Simulation summary

We ran optB88-vdW//rev-vdW-DF2 on an adlayer of CN on Ni-terminated δ-Ni2Si(100) (axes b < a < c) (1.05 nm² cell) (remark: not checked against measurements) and found that its adsorbate formation energy, averaged over all adsorbates at 1.0/nm², with respect to CH4(g), NH3(g) and H2(g) is 1.88 eV, its adsorbate formation energy, averaged over all adsorbates at 1.9/nm², with respect to CH4(g), NH3(g) and H2(g) is 1.92 eV, its adsorbate formation energy, averaged over all adsorbates at 2.9/nm², with respect to CH4(g), NH3(g) and H2(g) is 2.17 eV, its adsorbate formation energy, averaged over all adsorbates at 3.8/nm², with respect to CH4(g), NH3(g) and H2(g) is 2.30 eV, its adsorbate formation energy, averaged over all adsorbates at 4.8/nm², with respect to CH4(g), NH3(g) and H2(g) is 2.36 eV and its adsorbate formation energy, averaged over all adsorbates at 5.7/nm², with respect to CH4(g), NH3(g) and H2(g) is 2.43 eV.

We ran rev-vdW-DF2 on an adlayer of TaCp on Si-terminated TaSi2(10-12) (slab cell with a surface area of 1.53 nm²) (remark: not checked against measurements) and found that its mean reaction energy per adsorbate for forming the adlayer from Ta(s), CH4(g) and H2(g), at 0.7 nm⁻² is 3.59 eV and its mean reaction energy per adsorbate for forming the adlayer from Ta(s), CH4(g) and H2(g), at 1.3 nm⁻² is 3.62 eV.

We ran r²SCAN+rVV10//rev-vdW-DF2 on C adlayer on the mixed Al/Ru-terminated RuAl(110) surface (slab cell with a surface area of 1.01 nm²) (remark: not checked against measurements; the surface itself rearranges; at best metastable in rev-vdW-DF2; the slab's lower magnetic state isn't used) and found that its integral formation energy per adsorbate at 11.8 nm⁻², CH4(g)/H2(g) references is 2.70 eV.

We ran r²SCAN+rVV10//rev-vdW-DF2 on the C(ads) layer on Si/Ti-terminated TiSi2(131) (C54 structure with a < b < c) (slab cell with a surface area of 1.11 nm²) (remark: not checked against measurements; the surface itself rearranges; lies above a mixture of thinner and denser layers in rev-vdW-DF2) and found that its integral formation energy per adsorbate at 3.6 nm⁻², CH4(g)/H2(g) references is 2.04 eV.

We ran RPBE//rev-vdW-DF2 on an overlayer of CHC on Al-terminated Al3Ta(110) (slab cell with a surface area of 1.4 nm²) (remark: not checked against measurements) and found that its integral formation energy per adsorbate at 0.7 nm⁻², CH4(g)/H2(g) references is 3.83 eV.

We ran RPBE//rev-vdW-DF2 on Al(CH3)* on Ni(111) (slab cell with a surface area of 0.85 nm²) (remark: not checked against measurements) and found that its mean reaction energy per adsorbate for forming the adlayer from Al(s), CH4(g) and H2(g), at 1.2 nm⁻² is -0.53 eV, its mean reaction energy per adsorbate for forming the adlayer from Al(s), CH4(g) and H2(g), at 3.5 nm⁻² is -0.52 eV, its mean reaction energy per adsorbate for forming the adlayer from Al(s), CH4(g) and H2(g), at 4.7 nm⁻² is -0.50 eV, its mean reaction energy per adsorbate for forming the adlayer from Al(s), CH4(g) and H2(g), at 5.9 nm⁻² is -0.48 eV, its mean reaction energy per adsorbate for forming the adlayer from Al(s), CH4(g) and H2(g), at 7.1 nm⁻² is -0.42 eV and its mean reaction energy per adsorbate for forming the adlayer from Al(s), CH4(g) and H2(g), at 8.3 nm⁻² is -0.31 eV.

When an adlayer of CHC on Si-terminated PtSi(011) (axes b < a < c) (1.58 nm² cell) is calculated with r²SCAN+rVV10//rev-vdW-DF2 (remark: not checked against measurements; the surface itself rearranges; at best metastable in rev-vdW-DF2; a forced packing, past saturation), the integral formation energy per adsorbate at 11.4 nm⁻², CH4(g)/H2(g) references is 4.76 eV.

We ran RPBE//rev-vdW-DF2 on CN-covered Si/Ti-terminated Ti5Si3(0001) (slab cell with a surface area of 1.44 nm²) (remark: not checked against measurements; the surface itself rearranges; at best metastable in rev-vdW-DF2; its magnetic state may differ from rev-vdW-DF2's; the program warned about an electronic state) and found that its adsorbate formation energy, averaged over all adsorbates at 9.7/nm², with respect to CH4(g), NH3(g) and H2(g) is 2.73 eV.

We ran r²SCAN+rVV10//rev-vdW-DF2 on CH3O-covered Al/Ir-terminated IrAl(110) (slab cell with a surface area of 1.02 nm²) (remark: not checked against measurements) and found that its adsorbate formation energy, averaged over all adsorbates at 1.0/nm², with respect to CH4(g), H2O(g) and H2(g) is 0.34 eV, its adsorbate formation energy, averaged over all adsorbates at 2.9/nm², with respect to CH4(g), H2O(g) and H2(g) is 0.34 eV, its adsorbate formation energy, averaged over all adsorbates at 3.9/nm², with respect to CH4(g), H2O(g) and H2(g) is 0.39 eV and its adsorbate formation energy, averaged over all adsorbates at 5.9/nm², with respect to CH4(g), H2O(g) and H2(g) is 0.44 eV.

We ran rev-vdW-DF2 on the SiH adlayer on the Sc/Si-terminated ScSi(010) surface (c < a < b) (slab cell with a surface area of 1.16 nm²) (remark: not checked against measurements; the program warned about an electronic state) and found that its integral formation energy per adsorbate at 12.0 nm⁻², SiH4(g)/H2(g) references is -0.20 eV and its integral formation energy per adsorbate at 13.8 nm⁻², SiH4(g)/H2(g) references is -0.09 eV.

We ran optB88-vdW//rev-vdW-DF2 on an adlayer of atomic C on Al-terminated Al3Ti(110) (1.4 nm² cell) (remark: not checked against measurements; the surface itself rearranges; lies above a mixture of thinner and denser layers in rev-vdW-DF2) and found that its integral formation energy per adsorbate at 2.1 nm⁻², CH4(g)/H2(g) references is 1.96 eV and its integral formation energy per adsorbate at 4.3 nm⁻², CH4(g)/H2(g) references is 1.73 eV.

When a cyclopentadienyl (Cp) adlayer on Mo(321) (slab cell with a surface area of 1.67 nm²) is calculated with r²SCAN+rVV10//rev-vdW-DF2 (remark: not checked against measurements), the integral formation energy per adsorbate at 0.6 nm⁻², CH4(g)/H2(g) references is 3.53 eV, the integral formation energy per adsorbate at 1.2 nm⁻², CH4(g)/H2(g) references is 3.72 eV, the integral formation energy per adsorbate at 1.8 nm⁻², CH4(g)/H2(g) references is 3.79 eV, the integral formation energy per adsorbate at 2.4 nm⁻², CH4(g)/H2(g) references is 3.85 eV, the integral formation energy per adsorbate at 3.0 nm⁻², CH4(g)/H2(g) references is 4.02 eV and the integral formation energy per adsorbate at 3.6 nm⁻², CH4(g)/H2(g) references is 4.33 eV.